Computed values

## tetragonal Cd$_2$Si$_2$Y (I4/mmm, No. 139)
r²SCAN results
mass per unit volume: 5.954 g/cm³
nearest-neighbor distance averaged over all atoms: 2.665 angstrom
lattice parameter a: 4.162 angstrom
lattice constant c: 11.91 angstrom
mean distance between the cadmium site and the 8 closest atoms: 2.854 angstrom

## cubic MgTe$_4$Zn$_3$ (P$\bar{4}$3m, No. 215), +3% biaxial strain in the (110) plane
r²SCAN results
mass per unit volume: 4.887 g/cm³
nearest-neighbor distance averaged over all atoms: 2.693 angstrom
d$_{min}$(Mg–first shell): 2.787 angstrom
largest Mg–ligand distance in the first coordination shell: 2.816 angstrom
strain component in the direction normal to (110): -2.004 %